First-principles data

With PBEsol, we obtain for Mn3CrAl4B4 (Cm) a density of 4.649 g/cm³, a mean distance to the nearest neighbour of 2.053 Å, a lattice constant a of 5.610 Å, a lattice constant b of 5.622 Å, a lattice constant c of 8.458 Å and a β of the conventional cell of 99.76 °.
With r²SCAN, we obtain for Hf substituting for Pt (site 1 of 3) in PtS (P42/m) (1 in 16) a lattice constant a of 6.485 Å, a lattice constant c of 6.634 Å, a mean distance from the doped site to its 4 nearest neighbours of 2.545 Å and a change in volume per atom of 1.354 %.
Calculations on Br substituting for Se (site 2 of 3) in BaSe3 (P21212) (1 in 24) with LDA yield a calculated gap between filled and empty levels of 0.000 eV.
With PBEsol, we obtain for the (11-20) facet of BeHgS2 (R3m, #160) (9.3 Å film) an ionization potential of 5.74 eV.
With PBEsol, we obtain for Fe3Al2Si (P63/mmc) a transverse speed of sound in a polycrystal of 4.056 km/s and an elastic Debye temperature of 588.2 K.
With PBEsol, we obtain for the neutral Ba vacancy (16-fold site) in BaHBr2 (P2/m, #10) (32-atom cell) (remark: doubtful: the moment doesn't fit the electron count, so bands are partly filled on this k-mesh) a net spin moment of the cell of 0.876 μB and a largest spin moment on one atom of 0.089 μB.
Calculations on NbVIr6 (P-6m2, #187) with r²SCAN yield a transverse speed of sound in a polycrystal of 3.254 km/s and an elastic Debye temperature of 443.1 K.
Calculations on a neutral O vacancy (site 3 of 3) in SrPdPO5 (C2/c) (32-atom cell) with r²SCAN yield a density of states within about 0.4 eV of the Fermi level of 0.276 states/eV per atom.
With r²SCAN, we obtain for the (010) facet of Pd2Ni3GeSi3 (Amm2, #38) (21.5 Å film) a work function of 4.82 eV.
With r²SCAN, we obtain for a neutral Au-on-Ag antisite in CaAu10Ag2 (P-1, #2) (26-atom cell) a density of states within about 0.4 eV of the Fermi level of 0.234 states/eV per atom.
Calculations on MgScPtAu (F-43m, #216) with PBEsol yield a lowest optical phonon at the zone centre (negative if imaginary) of 69.49 cm⁻¹.
Calculations on BeSiSb2 (I-42d, #122) with LDA yield a hole mass (harmonic mean over directions) of 0.157 m_e.
With optB88-vdW, we obtain for the (11-20) facet of PdAg (P-6m2, #187) (5.6 Å film) a work function of 4.97 eV.
Calculations on the neutral K vacancy in potassium hexafluoropalladate(IV) (K2PdF6) (P-3m1, #164) (27-atom cell) with r²SCAN yield a mean outward shift of the defect site's first shell of neighbours of 0.055 Å and a largest shift of a host atom of 0.134 Å.
Calculations on the (100) surface of Hf2Ni2AlSb (I-42d) (10.5 Å film) with EV93 yield a work function of 3.53 eV.
Calculations on NaFeP (P4/nmm, #129) with r2SCAN+rVV10 (remark: doubtful: it includes the strain energy of another functional's geometry) yield a formation energy of -0.40 eV/atom.
With r2SCAN+D4, we obtain for S-site As in Cu2ZnSiS2Te2 (Fmm2, #42) (1 in 8) a calculated widest gap near the Fermi level of 0.506 eV and a calculated gap between filled and empty levels of 0.000 eV.
With rVV10, we obtain for a neutral Te vacancy in PdTe (R-3m) (28-atom cell, Te-rich) (remark: doubtful) a formation energy of 1.52 eV.
Calculations on the neutral In vacancy in copper indium telluride (CuInTe2) (R3m, #160) (28-atom cell, from the pure elements) with SevenNet-l3i5 (machine-learned potential) yield a formation energy of 1.32 eV.
With PET-OMat-S (machine-learned potential), we obtain for a neutral C interstitial in Pt3Au (R-3m) (36-atom cell, Pt-rich) a formation energy of 1.35 eV.
With HSE06, we obtain for BaNiSi2 (P21/m, #11) a volume of 20.2 Å³/atom.
Calculations on YZnRhGe2 (I-4m2, #119) with AM05 (remark: doubtful: it includes the strain energy of another functional's geometry) yield a formation energy of -0.65 eV/atom.
Calculations on the neutral Bi vacancy in NaMnBi (P4/nmm, #129) (24-atom cell) with PBEsol+SOC (remark: doubtful) yield a net spin moment of the cell of 0.342 μB, a largest spin moment on one atom of 3.728 μB and a largest orbital moment on one atom, in size of 0.111 μB.
Calculations on the (110) facet of Ga3PAs2 (Cmc21, #36) (11.6 Å film) with PBEsol yield an ionization potential of 5.10 eV.
With WC, we obtain for the (11-20) facet of RuCoCu2Al6 (P3m1, #156) (8.2 Å film) a work function of 4.44 eV.
With SevenNet-0 (machine-learned potential), we obtain for the neutral Pt vacancy in PtPd4Se8 (R-3m, #166) (52-atom cell, from the pure elements) a formation energy of -0.78 eV.
With HISS, we obtain for D019 MoCo3 (P63/mmc, #194) a density of states within about 0.4 eV of the Fermi level of 0.423 states/eV per atom, a spin polarisation near the Fermi level of -1.88 % and a largest spin moment on one atom of 1.916 μB.
Calculations on Mn3Si2 (R-3m, #166) with PET-OMat-S (machine-learned potential) yield an elastic constant C44 of 67.07 GPa, a highest zone-centre vibration of the computed cell of 426.3 cm⁻¹, a Poisson's ratio (Hill average) of 0.259, a longitudinal speed of sound in a polycrystal of 6.598 km/s, a transverse speed of sound in a polycrystal of 3.762 km/s and an elastic Debye temperature of 532.0 K.
With HSE06, we obtain for a (111) thin film of IrRh3 (about 11 Å thick, with Co for the outermost Ir) a density of states within about 0.2 eV of the Fermi level of 0.732 states/eV per atom, a spin polarisation near the Fermi level of -2.87 % and a largest spin moment on one atom of 2.487 μB.
With HSE06, we obtain for the neutral Ti vacancy (next to 6 Ga, 2 Ti and 4 Zn) in Ti5Zn2Ga5 (C2/m, #12) (36-atom cell) a density of states within about 0.4 eV of the Fermi level of 0.419 states/eV per atom.
Calculations on the (010) facet of Hf2NiGe2 (C2/m, #12) (7.8 Å film) with MACE-MPA-0 (machine-learned potential) yield a surface energy of 1.89 J/m2.
Calculations on a neutral Zn-on-La antisite in BaLa2Zn3 (P4/mmm) (24-atom cell) with PBEsol yield a density of states within about 0.4 eV of the Fermi level of 0.911 states/eV per atom.